{"formula": "a free-standing (001) film of 6 cation layers cut from monoclinic (P21/c) Hf0.5Zr0.5O2", "case": "Hf and Zr in alternate planes, with 1 NH3 taken up on each face per 27 Å² cell", "xc": "HSE06 on r2SCAN+rVV10 geometries", "remark": "not checked against measurements; sensitive to the arrangement of H", "size of the vacuum-level shift from one face to the other [eV]": 0.15, "ionization energy shift with respect to the bare film (referenced to the bulk band edge, average of both faces) [eV]": -1.17}
{"formula": "a free-standing (110) film of 4 cation layers cut from non-polar orthorhombic (Pbcn) HfO2", "case": "indexed on a 4.9 × 5.7 × 5.2 Å cell, with 2 H2O taken up on each face per 39 Å² cell", "xc": "LDA on r2SCAN+rVV10 geometries", "remark": "not checked against measurements; sensitive to the arrangement of H", "size of the vacuum-level shift from one face to the other [eV]": 0.01}
{"formula": "a free-standing (010) film of 6 cation layers cut from monoclinic (P21/c) ZrO2", "case": "with 3 H2O taken up on each face per 27 Å² cell", "xc": "r2SCAN+rVV10", "remark": "not checked against measurements; some molecules are loosely bound and turn easily; sensitive to the arrangement of H", "size of the vacuum-level shift from one face to the other [eV]": 0.02, "ionization energy shift with respect to the bare film (referenced to the bulk band edge, average of both faces) [eV]": -2.31}
{"formula": "8-cation-layer α-Al2O3(0001) slab (corundum, R-3c) in vacuum", "case": "1 adsorbed HCl per face per 20 Å² surface unit cell, indices based on a 4.8 × 4.8 × 13.0 Å unit cell", "xc": "r2SCAN+rVV10", "remark": "not checked against measurements; sensitive to the arrangement of H", "size of the vacuum-level shift from one face to the other [eV]": 0.00, "ionization energy shift with respect to the bare film (referenced to the bulk band edge, average of both faces) [eV]": 2.56}
{"formula": "(10-10)-cut slab of B4 (wurtzite, P63mc) GaN with 6 cationic layers and vacuum on both sides", "case": "2 by 1 cell, each surface having taken up 3 HF for every 33 Å²", "xc": "r2SCAN on r2SCAN+rVV10 geometries", "remark": "not checked against measurements; some molecules are loosely bound and turn easily; sensitive to the arrangement of H", "size of the vacuum-level shift from one face to the other [eV]": 0.00}
{"formula": "free-standing fluorite-type CeO2 (Fm-3m) nanosheet with (100) faces and 6 cation layers", "case": "H2O adsorbed on both faces, 3 per 29 Å² on each", "xc": "HSE06 on r2SCAN+rVV10 geometries", "remark": "not checked against measurements; some molecules are loosely bound and turn easily; sensitive to the arrangement of H", "size of the vacuum-level shift from one face to the other [eV]": 0.29, "ionization energy shift with respect to the bare film (referenced to the bulk band edge, average of both faces) [eV]": -0.69}
{"formula": "free-standing (100)-cut slab of Pbca TiO2 (brookite) containing 6 layers of metal atoms", "case": "1 adsorbed NH3 per face per 28 Å² surface unit cell, indices based on a 9.2 × 5.4 × 5.1 Å unit cell", "xc": "r2SCAN on r2SCAN+rVV10 geometries", "remark": "not checked against measurements; sensitive to the arrangement of H", "size of the vacuum-level shift from one face to the other [eV]": 0.00}